## Mg14Rh6IrCu21 (P1), (111) surface
DFT (r2SCAN) results
remark: on the IrCu20 side of (111), next to Ir
barrier to splitting adsorbed CH4 in r2SCAN: 0.56 eV
barrier to splitting gaseous CH4 in r2SCAN: 0.48 eV
transition-state energy for splitting CH4 in r2SCAN: 0.48 eV

## (110)-oriented NaCaSbO4 surface (Pbcn)
DFT (r2SCAN) results
surface energy: 0.77 J/m²

## Er2OsPd (Fm-3m), neutral Os-site vacancy (V_Os), Os-rich
DFT (r2SCAN) results
formation energy: 0.59 eV

## (01-1)-oriented Li11AuMo6O24 surface (P1)
DFT (r2SCAN) results
surface energy: 0.38 J/m²

## Ba2NiIrO6 (P3m1)
r2SCAN+U results
net magnetic moment: 0.07 μB per atom

## MnFe4Co6Si (Immm)
a learned potential, quasi-harmonic to first order, on a structure that the potential relaxed and DFT didn't results
mean linear thermal expansion at 300 K by a learned potential: 8.6 10⁻⁶/K
mean linear thermal expansion from 300 to 1000 K by a learned potential: 9.3 10⁻⁶/K
mean Grüneisen parameter at 300 K by a learned potential: 1.51
thermal pressure coefficient at 300 K by a learned potential: 4.93 MPa/K
thermal expansion along a at 300 K by a learned potential: 8.9 10⁻⁶/K
thermal expansion along b at 300 K by a learned potential: 7.9 10⁻⁶/K

## AgRe8Te8Se8Cl31 (P1)
HSE06+D3 results
net magnetic moment: 0.00 μB per atom

## BaSrHfSnO6 (F-43m)
DD-RSH-CAM with spin-orbit coupling results
computed excess of the least direct gap over the band gap by DD-RSH-CAM: 0.00 eV

## Ca4MgSe5 (I4/m)
DFT (r2SCAN) results
static permittivity that screens a point charge: 21.0

## (11-23)-oriented KInTe2 surface (R-3m)
r2SCAN+rVV10 results
surface energy: 0.34 J/m²

## LaNi6Ge4 (P-6m2)
DFT (r2SCAN) results
shear modulus: 57 GPa
Young's modulus: 152 GPa

## Cs2Li2Cu2Te3 (I-4m2)
HSE06+D3 results
volume: 26.1 Å³ per atom

## (01-14)-oriented La6GaTe5 surface (P-3m1)
RPBE results
adsorption energy of H by RPBE: -0.57 eV

## tantalum dioxyfluoride (P6/mmm)
DFT (r2SCAN) results
density: 6.21 g/cm³
energy above competing phases: 49 meV/atom
cohesive energy: 6.86 eV/atom

## TaW3B4 (Imm2)
RPBE results
remark: −1.17 eV and −1.48 eV on other faces
adsorption energy of N by RPBE: -0.83 eV

## GeSb4Te4 (P-3m1)
hybrid DFT (HSE06) results
computed band gap: 0.00 eV

## TiW2O6 (P21/c)
DFT (r2SCAN) results
shear modulus: 127 GPa
Young's modulus: 330 GPa

## Hf2TiN (Immm)
DFT (r2SCAN) results
volume: 16.2 Å³ per atom

## MgPd2Cu (P4/mmm), neutral Mg vacancy, Mg-rich
DFT (r2SCAN) results
formation energy: 2.32 eV

## Zn3BeTe4 (Pmn21)
r2SCAN+rVV10 results
computed band gap: 2.10 eV

## (0001)-oriented Re4CN surface (P-6m2)
DFT (PBEsol) results
surface energy: 1.64 J/m²

## NaLa6Hf10Se6S20 (C2/m)
DFT (r2SCAN) results
share of the equilibrium shape on its main form of face: 74 %
flatness of the equilibrium shape: 5.09
elongation of the equilibrium shape: 1.12
formation energy of a 5 nm particle: -1.923 eV per atom

## Ni12Au2HgSn5 (Fmm2)
r2SCAN+rVV10 results
density: 11.04 g/cm³
energy above competing phases: 62 meV/atom
cohesive energy: 4.33 eV/atom
states at Fermi level: 0.51 per eV per atom

## Ni3Al9O16 (P1)
DFT (r2SCAN) results
volume: 9.3 Å³ per atom